{"compound": "SiC", "space_group": "F-43m", "system": "Nb on Si's site at the C core of the 90° Shockley partial, Burgers vector 1/6⟨112⟩, line along ⟨110⟩, glide plane (111), core structure: glide set, with the double-period reconstruction, one defect per 12.3 Å of line", "method": "DFT (r2SCAN)", "nearest-neighbor distance of Nb at the dislocation core, charge state +1 [Å]": 2.00, "Löwdin charge on Nb at the dislocation core in charge state +1 [e]": 1.22, "core-centre distance of the minimum-energy site, charge +1 [Å]": 0.7, "ΔV/V (Voronoi) of its most favorable site in the clean core (q = +1) [%]": 5.1}
{"compound": "Al (aluminum)", "space_group": "#225", "system": "substitutional Nb on the Al site at the 1/2⟨110⟩ edge dislocation, Burgers vector 1/2⟨110⟩, line along ⟨112⟩, glide plane (111), one defect per 9.8 Å of line", "method": "DFT (PBEsol)", "shortest interatomic distance to Nb at the core [Å]": 2.70, "Löwdin charge on Nb at the dislocation core [e]": 0.11, "distance from the dislocation core center to the most stable site [Å]": 1.2, "excess Voronoi volume of its most stable site in the clean dislocation core [%]": -1.4}